Compound & Space group & System & Method & Remark & Result \\
\hline
Al2Co3W & P4/mmm & biaxial ε∥ = +1.5%, (001) plane & AM05 & - & density of states within about 0.2 eV of the Fermi energy 0.511 states/eV per atom; E_strain 6.540 meV/atom; ⟨σ∥⟩ (tension positive) 5.938 GPa \\
HgMg2Se5Zn2 & R3m & - & r²SCAN & without LO-TO splitting & maximum zone-center phonon frequency (no LO-TO splitting) 326 cm⁻¹ \\
Al2BAs3 & I-4m2 & -1.5% biaxial strain in the (001) plane & GGA-PBEsol & - & volume 19 Å³ per atom \\
Na2PtSe2 & Cmc2_1 & uniaxial [010] strain of +1.2% & r²SCAN & - & lowest optical phonon frequency at Γ (imaginary shown as negative) 21.16 cm⁻¹ \\